Calculations on Te$_\text{C}$ in 4H-SiC (4H polytype, quasi-cubic (k) C site, charge +2, no free-carrier scattering, 1e20 defects/cm³, averaged over directions) with r2SCAN + T-matrix and Boltzmann transport (remark: this method missed its lab check on dopants that give free carriers; the defect's scattering is probably a little low) yield a κ$_L$ reduction at 300 K of 67 % and a defect contribution to the thermal resistivity at 300 K of 4.8 m K/kW.